| Compound | Symmetry | Case | Functional | Result |
|---|---|---|---|---|
| (110)-oriented Ag4Sn surface | I4/m | 4.6 Å film | PET-MAD-S 1.6 (machine-learned potential) | surface energy 1.0 J/m2 |
| (100)-oriented Mg2CdZn2S5 surface | I-4m2 | 7.8 Å film | N12 | ionization energy 6.0 eV |
| Ti3MnO8 | Cm | - | r2SCAN0 | calculated band gap 3.7 eV |
| NaCl-type HfC | - | - | TM | density of states within about 0.4 eV of the Fermi level 0.147 states/eV per atom |